First-principles data

A Ga atom (bonded to 4 O; 3.02 Å from the defect) at interstitial H (charge -1; as H on metal; nearest metals Zn at 1.7 Å, Ga at 1.8 Å, Ga at 3.0 Å, Zn at 3.3 Å and Ga at 3.3 Å) in InGaZnO4 (amorphous, quench rate = 3 K/ps) was studied in DFT-r2SCAN (remark: not checked against measurements; a learned potential made the glass; usually not the lowest form at this charge; includes a lasting rearrangement of the glass; without the cell's charged background, about 0.2 eV higher per unit of positive charge; with the core hole its sign may differ), where its initial-state Ga 1s binding-energy shift (relative to its element's mean in the defect-free film) equals 0.19 eV and its initial-state Ga 1s binding-energy shift (relative to the same atom without the defect) equals 0.01 eV. Within DFT-r2SCAN, a Ga atom (bonded to 5 O; to 6 O without the defect; 2.32 Å from the defect) at an O vacancy (charge +2; the missing O was bonded to 2 In and 2 Ga; nearest metals In at 2.2 Å, Ga at 2.2 Å, Ga at 2.3 Å, In at 2.4 Å and In at 3.0 Å) in amorphous In-Ga-Zn-O (In:Ga:Zn = 3:2:1) (remark: not checked against measurements; a learned potential made the glass; includes a lasting rearrangement of the glass; without the cell's charged background, about 0.2 eV higher per unit of positive charge; with the core hole its sign may differ) is found to have an initial-state Ga 1s binding-energy shift (relative to its element's mean in the defect-free film) of -0.10 eV and an initial-state Ga 1s binding-energy shift (relative to the same atom without the defect) of 0.38 eV. Within DFT-r2SCAN, a Ga atom (with a share of the trapped electrons; neighbours O at 1.89, 1.89 and 1.92 Å; nearest metal Ga at 2.44 Å; 2.37 Å from the defect) at interstitial H (charge -1; as a hydroxyl; nearest metals Ga at 2.4 Å, Ga at 2.5 Å, Ga at 2.5 Å, Ga at 2.6 Å and Ga at 2.7 Å) in amorphous Ga2O3 (remark: not checked against measurements; a learned potential made the glass; metals trap two of the electrons, and in HSE06 such forms are almost never as stable as charge +1; includes a lasting rearrangement of the glass; without the cell's charged background, about 0.2 eV higher per unit of positive charge; with the core hole its sign may differ) is found to have an initial-state Ga 1s binding-energy shift (relative to its element's mean in the defect-free film) of 0.01 eV and an initial-state Ga 1s binding-energy shift (relative to the same atom without the defect) of -0.18 eV. Within DFT-r2SCAN, a Ga atom (bonded to 4 O; 3.76 Å from the defect) (the higher in shift of 2 such) at interstitial H (charge -1; as H on metal; nearest metals In at 1.9 Å, In at 2.0 Å, In at 3.2 Å, In at 3.4 Å and In at 3.5 Å) in non-crystalline In-Ga oxide of metal composition In:Ga = 3:1 (remark: not checked against measurements; a learned potential made the glass; usually not the lowest form at this charge; without the cell's charged background, about 0.2 eV higher per unit of positive charge; with the core hole its sign may differ) is found to have an initial-state Ga 1s binding-energy shift (relative to its element's mean in the defect-free film) of -0.24 eV and an initial-state Ga 1s binding-energy shift (relative to the same atom without the defect) of 0.02 eV. Within DFT-r2SCAN, a Ga atom (bonded to 4 O; 3.93 Å from the defect) at an O vacancy (charge +2; the missing O was bonded to 4 In; nearest metals In at 2.1 Å, In at 2.2 Å, In at 2.6 Å, In at 2.9 Å and In at 3.5 Å) in amorphous In-Ga-Zn-O (In:Ga:Zn = 2:1:1) (remark: not checked against measurements; a learned potential made the glass; without the cell's charged background, about 0.2 eV higher per unit of positive charge; with the core hole its sign may differ) is found to have an initial-state Ga 1s binding-energy shift (relative to its element's mean in the defect-free film) of 0.44 eV and an initial-state Ga 1s binding-energy shift (relative to the same atom without the defect) of 0.10 eV. Within DFT-r2SCAN, a Ga atom (bonded to 5 O; 3.82 Å from the defect) at an O vacancy holding one H (charge -1; as H on metal; the missing O was bonded to 3 Ga; nearest metals Ga at 1.8 Å, Ga at 1.9 Å, Ga at 2.2 Å, Ga at 3.3 Å and Ga at 3.9 Å) in amorphous In-Ga oxide (In:Ga = 1:5) (remark: not checked against measurements; a learned potential made the glass; metals trap two of the electrons, and in HSE06 such forms are almost never as stable as charge +1; without the cell's charged background, about 0.2 eV higher per unit of positive charge; with the core hole its sign may differ) is found to have an initial-state Ga 1s binding-energy shift (relative to its element's mean in the defect-free film) of -0.03 eV and an initial-state Ga 1s binding-energy shift (relative to the same atom without the defect) of 0.11 eV. Within DFT-r2SCAN, a Ga atom (bonded to 4 O; 3.65 Å from the defect) at an O vacancy (charge +2; the missing O was bonded to 1 In and 3 Zn; nearest metals Zn at 1.9 Å, Zn at 2.1 Å, In at 2.2 Å, Zn at 2.5 Å and Zn at 3.6 Å) in amorphous In-Ga-Zn-O (In:Ga:Zn = 1:1:4) (remark: not checked against measurements; a learned potential made the glass; without the cell's charged background, about 0.2 eV higher per unit of positive charge; with the core hole its sign may differ) is found to have an initial-state Ga 1s binding-energy shift (relative to its element's mean in the defect-free film) of -0.45 eV and an initial-state Ga 1s binding-energy shift (relative to the same atom without the defect) of 0.11 eV. Within DFT-r2SCAN, a Ga atom (bonded to 5 O; 2.04 Å from the defect) at an O vacancy (charge 0; the missing O was bonded to 1 In and 2 Ga; nearest metals Ga at 1.4 Å, Ga at 2.0 Å, In at 2.1 Å, Ga at 3.4 Å and Ga at 3.4 Å) in amorphous In-Ga oxide (In:Ga = 1:2) (remark: not checked against measurements; a learned potential made the glass; with the core hole its sign may differ) is found to have an initial-state Ga 1s binding-energy shift (relative to its element's mean in the defect-free film) of 0.40 eV and an initial-state Ga 1s binding-energy shift (relative to the same atom without the defect) of 0.06 eV. Within DFT-r2SCAN, a Ga atom (bonded to 4 O; 3.86 Å from the defect) at an O vacancy holding one H (charge -1; as H on metal; the missing O was bonded to 3 In and 1 Ga; nearest metals In at 2.0 Å, Ga at 2.1 Å, In at 2.2 Å, In at 2.4 Å and Ga at 3.2 Å) in non-crystalline In-Ga oxide of metal composition In:Ga = 1:1 (remark: not checked against measurements; a learned potential made the glass; it may ionize in a larger cell; metals trap two of the electrons, and in HSE06 such forms are almost never as stable as charge +1; without the cell's charged background, about 0.2 eV higher per unit of positive charge; with the core hole its sign may differ) is found to have an initial-state Ga 1s binding-energy shift (relative to its element's mean in the defect-free film) of -0.27 eV and an initial-state Ga 1s binding-energy shift (relative to the same atom without the defect) of -0.03 eV. Within DFT-r2SCAN, a Ga atom (bonded to 5 O; 3.71 Å from the defect) at an O vacancy holding two H (charge +2; as one H on metal and a hydroxyl; the missing O was bonded to 3 In; nearest metals In at 1.8 Å, In at 2.5 Å, In at 2.7 Å, Zn at 3.3 Å and In at 3.5 Å) in amorphous In-Ga-Zn oxide (In:Ga:Zn = 3:1:1) (remark: not checked against measurements; a learned potential made the glass; without the cell's charged background, about 0.2 eV higher per unit of positive charge; with the core hole its sign may differ) is found to have an initial-state Ga 1s binding-energy shift (relative to its element's mean in the defect-free film) of -0.41 eV and an initial-state Ga 1s binding-energy shift (relative to the same atom without the defect) of -0.17 eV. Within DFT-r2SCAN, a Ga atom (bonded to 4 O; to 5 O without the defect; 2.90 Å from the defect) at an O vacancy holding one H (charge -1; as H on metal; the missing O was bonded to 1 In and 2 Ga; nearest metals In at 1.6 Å, Ga at 1.7 Å, Ga at 2.0 Å, Zn at 3.4 Å and In at 3.8 Å) in amorphous In-Ga-Zn-O (In:Ga:Zn = 1:2:1) (remark: not checked against measurements; a learned potential made the glass; metals trap two of the electrons, and in HSE06 such forms are almost never as stable as charge +1; without the cell's charged background, about 0.2 eV higher per unit of positive charge; with the core hole its sign may differ) is found to have an initial-state Ga 1s binding-energy shift (relative to its element's mean in the defect-free film) of -0.39 eV and an initial-state Ga 1s binding-energy shift (relative to the same atom without the defect) of -0.09 eV. Within DFT-r2SCAN, a Ga atom (bonded to 4 O; 2.37 Å from the defect) at an O vacancy holding one H (charge -1; as H on metal; the missing O was bonded to 1 In, 1 Ga and 2 Zn; nearest metals Zn at 1.4 Å, Ga at 1.6 Å, Zn at 2.3 Å, In at 2.4 Å and Ga at 3.4 Å) in amorphous In-Ga-Zn oxide (In:Ga:Zn = 1:3:2) (remark: not checked against measurements; a learned potential made the glass; it may ionize in a larger cell; metals trap two of the electrons, and in HSE06 such forms are almost never as stable as charge +1; without the cell's charged background, about 0.2 eV higher per unit of positive charge; with the core hole its sign may differ) is found to have an initial-state Ga 1s binding-energy shift (relative to its element's mean in the defect-free film) of 0.19 eV and an initial-state Ga 1s binding-energy shift (relative to the same atom without the defect) of -0.08 eV. Within DFT-r2SCAN, a Ga atom (bonded to 4 O; 2.58 Å from the defect) at interstitial H (charge -1; as a hydroxyl; nearest metals Ga at 2.6 Å, In at 2.6 Å, Ga at 2.6 Å, In at 2.7 Å and Ga at 3.1 Å) in amorphous In-Ga-Zn-O (In:Ga:Zn = 2:2:1) (remark: not checked against measurements; a learned potential made the glass; it may ionize in a larger cell; metals trap two of the electrons, and in HSE06 such forms are almost never as stable as charge +1; without the cell's charged background, about 0.2 eV higher per unit of positive charge; with the core hole its sign may differ) is found to have an initial-state Ga 1s binding-energy shift (relative to its element's mean in the defect-free film) of 0.86 eV and an initial-state Ga 1s binding-energy shift (relative to the same atom without the defect) of 0.62 eV. Within DFT-r2SCAN, a Ga atom (bonded to 5 O; 2.60 Å from the defect) at interstitial H (charge +1; as a hydroxyl; nearest metals Ga at 2.4 Å, Ga at 2.5 Å, Ga at 2.6 Å, Ga at 2.6 Å and In at 2.7 Å) in amorphous In-Ga-Zn-O (In:Ga:Zn = 1:4:1) (remark: not checked against measurements; a learned potential made the glass; without the cell's charged background, about 0.2 eV higher per unit of positive charge; with the core hole its sign may differ) is found to have an initial-state Ga 1s binding-energy shift (relative to its element's mean in the defect-free film) of 0.46 eV and an initial-state Ga 1s binding-energy shift (relative to the same atom without the defect) of 0.29 eV. Within DFT-r2SCAN, a Ga atom (bonded to 4 O; 2.84 Å from the defect) at interstitial H (charge -1; as a hydroxyl; nearest metals In at 2.6 Å, In at 2.6 Å, Zn at 2.7 Å, In at 2.8 Å and In at 2.8 Å) in amorphous In-Ga-Zn oxide (In:Ga:Zn = 4:1:1) (remark: not checked against measurements; a learned potential made the glass; metals trap two of the electrons, and in HSE06 such forms are almost never as stable as charge +1; without the cell's charged background, about 0.2 eV higher per unit of positive charge; with the core hole its sign may differ) is found to have an initial-state Ga 1s binding-energy shift (relative to its element's mean in the defect-free film) of -0.36 eV and an initial-state Ga 1s binding-energy shift (relative to the same atom without the defect) of -0.05 eV. A Ga atom (bonded to 4 O; 3.43 Å from the defect) at an O vacancy holding one H (charge +1; as H on metal; the missing O was bonded to 3 Ga; nearest metals Ga at 1.8 Å, Ga at 2.2 Å, Ga at 2.4 Å, Ga at 3.3 Å and Ga at 3.5 Å) in non-crystalline Ga-Zn oxide of metal composition Ga:Zn = 5:1 was studied in DFT-r2SCAN (remark: not checked against measurements; a learned potential made the glass; without the cell's charged background, about 0.2 eV higher per unit of positive charge; with the core hole its sign may differ), where its initial-state Ga 1s binding-energy shift (relative to its element's mean in the defect-free film) equals 0.17 eV and its initial-state Ga 1s binding-energy shift (relative to the same atom without the defect) equals 0.04 eV. Within DFT-r2SCAN, a Ga atom (bonded to 4 O; 2.42 Å from the defect) at an O vacancy (charge 0; the missing O was bonded to 3 Ga; nearest metals Ga at 1.6 Å, Ga at 1.7 Å, Ga at 2.4 Å, Ga at 2.8 Å and Zn at 3.1 Å) in non-crystalline Ga-Zn oxide of metal composition Ga:Zn = 2:1 (remark: not checked against measurements; a learned potential made the glass; includes a lasting rearrangement of the glass; with the core hole its sign may differ) is found to have an initial-state Ga 1s binding-energy shift (relative to its element's mean in the defect-free film) of -0.39 eV and an initial-state Ga 1s binding-energy shift (relative to the same atom without the defect) of -0.04 eV. Within DFT-r2SCAN, a Ga atom (bonded to 4 O; 3.49 Å from the defect) at an O vacancy (charge 0; the missing O was bonded to 3 In and 1 Ga; nearest metals Ga at 1.8 Å, In at 2.0 Å, In at 2.4 Å, In at 2.5 Å and Ga at 3.5 Å) in amorphous In-Ga-Zn oxide (In:Ga:Zn = 2:1:2) (remark: not checked against measurements; a learned potential made the glass; with the core hole its sign may differ) is found to have an initial-state Ga 1s binding-energy shift (relative to its element's mean in the defect-free film) of 0.23 eV and an initial-state Ga 1s binding-energy shift (relative to the same atom without the defect) of 0.15 eV. Within DFT-r2SCAN, a Ga atom (bonded to 4 O; 3.85 Å from the defect) at interstitial H (charge -1; as H on metal; nearest metals In at 1.8 Å, In at 2.3 Å, In at 2.4 Å, Zn at 2.7 Å and In at 3.4 Å) in amorphous In-Ga-Zn oxide (In:Ga:Zn = 5:1:3) (remark: not checked against measurements; a learned potential made the glass; usually not the lowest form at this charge; includes a lasting rearrangement of the glass; without the cell's charged background, about 0.2 eV higher per unit of positive charge; with the core hole its sign may differ) is found to have an initial-state Ga 1s binding-energy shift (relative to its element's mean in the defect-free film) of -0.50 eV and an initial-state Ga 1s binding-energy shift (relative to the same atom without the defect) of 0.04 eV. A Ga atom (bonded to 4 O; 2.91 Å from the defect) at interstitial H (charge -1; as a hydroxyl; nearest metals Zn at 2.4 Å, Ga at 2.4 Å, Zn at 2.6 Å, Ga at 2.9 Å and Zn at 3.2 Å) in amorphous In-Ga-Zn-O (In:Ga:Zn = 1:3:6) was studied in DFT-r2SCAN (remark: not checked against measurements; a learned potential made the glass; it may ionize in a larger cell; metals trap two of the electrons, and in HSE06 such forms are almost never as stable as charge +1; without the cell's charged background, about 0.2 eV higher per unit of positive charge; with the core hole its sign may differ), where its initial-state Ga 1s binding-energy shift (relative to its element's mean in the defect-free film) equals -0.37 eV and its initial-state Ga 1s binding-energy shift (relative to the same atom without the defect) equals -0.23 eV. A Ga atom (bonded to 5 O; 3.53 Å from the defect) at an O vacancy holding one H (charge -1; as H on metal; the missing O was bonded to 1 In and 2 Ga; nearest metals Ga at 1.6 Å, Ga at 2.2 Å, In at 2.5 Å, Ga at 2.7 Å and Ga at 3.5 Å) in amorphous In-Ga-Zn-O (In:Ga:Zn = 2:3:1) was studied in DFT-r2SCAN (remark: not checked against measurements; a learned potential made the glass; it may ionize in a larger cell; metals trap two of the electrons, and in HSE06 such forms are almost never as stable as charge +1; without the cell's charged background, about 0.2 eV higher per unit of positive charge; with the core hole its sign may differ), where its initial-state Ga 1s binding-energy shift (relative to its element's mean in the defect-free film) equals -0.80 eV and its initial-state Ga 1s binding-energy shift (relative to the same atom without the defect) equals -0.27 eV. Within DFT-r2SCAN, a Ga atom (bonded to 4 O; 3.43 Å from the defect) at interstitial H (charge -1; as H on metal; nearest metals Zn at 1.7 Å, Ga at 1.7 Å, Zn at 2.9 Å, Zn at 3.0 Å and In at 3.3 Å) in amorphous In-Ga-Zn oxide (In:Ga:Zn = 1:1:2) (remark: not checked against measurements; a learned potential made the glass; usually not the lowest form at this charge; includes a lasting rearrangement of the glass; without the cell's charged background, about 0.2 eV higher per unit of positive charge; with the core hole its sign may differ) is found to have an initial-state Ga 1s binding-energy shift (relative to its element's mean in the defect-free film) of -0.20 eV and an initial-state Ga 1s binding-energy shift (relative to the same atom without the defect) of -0.14 eV. A Ga atom (bonded to 4 O; 3.84 Å from the defect) at an O vacancy (charge 0; the missing O was bonded to 3 In; nearest metals In at 1.4 Å, In at 2.1 Å, In at 2.2 Å, In at 3.2 Å and In at 3.6 Å) in amorphous In-Ga-Zn-O (In:Ga:Zn = 10:1:1) was studied in DFT-r2SCAN (remark: not checked against measurements; a learned potential made the glass; with the core hole its sign may differ), where its initial-state Ga 1s binding-energy shift (relative to its element's mean in the defect-free film) equals 0.25 eV and its initial-state Ga 1s binding-energy shift (relative to the same atom without the defect) equals -0.05 eV. A Ga atom (bonded to 4 O; 2.62 Å from the defect) at an O vacancy (charge +2; the missing O was bonded to 1 In, 1 Ga and 2 Zn; nearest metals Zn at 2.0 Å, Zn at 2.3 Å, In at 2.6 Å, Ga at 2.6 Å and In at 3.3 Å) in amorphous In-Ga-Zn-O (In:Ga:Zn = 3:1:2) was studied in DFT-r2SCAN (remark: not checked against measurements; a learned potential made the glass; without the cell's charged background, about 0.2 eV higher per unit of positive charge; with the core hole its sign may differ), where its initial-state Ga 1s binding-energy shift (relative to its element's mean in the defect-free film) equals 0.18 eV and its initial-state Ga 1s binding-energy shift (relative to the same atom without the defect) equals -0.08 eV.